Computed values

Calculations on Pt₃Au₂ (space group R-3m) with r2SCAN yield a weighted surface energy γ̄ (Wulff shape) of 1.207 J m-2, a fractional area of the dominant set of symmetry-equivalent faces on the Wulff polyhedron of 31 %, a particle flatness (Wulff model) of 1.33, a Wulff shape sphericity Ψ of 0.90 and an E_f of a 5 nm nanoparticle of 0.189 eV/atom.
With r2SCAN, we obtain for TiNb₄In (space group Cm) a weighted surface energy γ̄ (Wulff shape) of 1.97 J m-2, a particle flatness (Wulff model) of 1.006, an elongation of the equilibrium crystal shape of 1.04, a Wulff shape sphericity Ψ of 0.95 and an E_f of a 5 nm nanoparticle of 0.282 eV/atom.
With r2SCAN, we obtain for ScTi₃N₄ (space group R-3m) a weighted surface energy γ̄ (Wulff shape) of 1.47 J m-2, a fractional area of the dominant set of symmetry-equivalent faces on the Wulff polyhedron of 100 %, a particle flatness (Wulff model) of 1, an elongation of the equilibrium crystal shape of 1, a Wulff shape sphericity Ψ of 0.81 and an E_f of a 5 nm nanoparticle of -1.866 eV/atom.
With r2SCAN, we obtain for ZrAgZn (space group P4/nmm) a weighted surface energy γ̄ (Wulff shape) of 1.257 J m-2, a fractional area of the dominant set of symmetry-equivalent faces on the Wulff polyhedron of 31 %, a particle flatness (Wulff model) of 1.37, an elongation of the equilibrium crystal shape of 1, a Wulff shape sphericity Ψ of 0.92 and an E_f of a 5 nm nanoparticle of 0.066 eV/atom.
With r2SCAN+rVV10, we obtain for CuIn3As2Se2 (space group Cmm2) a weighted surface energy γ̄ (Wulff shape) of 0.68 J m-2, a fractional area of the dominant set of symmetry-equivalent faces on the Wulff polyhedron of 49 %, a particle flatness (Wulff model) of 1.013, an elongation of the equilibrium crystal shape of 1.15, a Wulff shape sphericity Ψ of 0.94 and an E_f of a 5 nm nanoparticle of -0.287 eV/atom.
With r2SCAN+rVV10, we obtain for Sc2Hf3Ge4 (space group Pnma) a weighted surface energy γ̄ (Wulff shape) of 1.77 J m-2, a fractional area of the dominant set of symmetry-equivalent faces on the Wulff polyhedron of 23.4 %, a particle flatness (Wulff model) of 1.05, an elongation of the equilibrium crystal shape of 1.01, a Wulff shape sphericity Ψ of 0.95 and an E_f of a 5 nm nanoparticle of -0.584 eV/atom.
Calculations on Ta4Tc (space group R-3m) with r2SCAN yield a weighted surface energy γ̄ (Wulff shape) of 2.875 J m-2, a particle flatness (Wulff model) of 1, an elongation of the equilibrium crystal shape of 1.01, a Wulff shape sphericity Ψ of 0.96 and an E_f of a 5 nm nanoparticle of 0.158 eV/atom.
With r2SCAN, we obtain for Tl₂HfF₆ (space group P-3m1) a weighted surface energy γ̄ (Wulff shape) of 0.17 J m-2, a fractional area of the dominant set of symmetry-equivalent faces on the Wulff polyhedron of 47 %, a particle flatness (Wulff model) of 1, an elongation of the equilibrium crystal shape of 1.15, a Wulff shape sphericity Ψ of 0.93 and an E_f of a 5 nm nanoparticle of -3.142 eV/atom.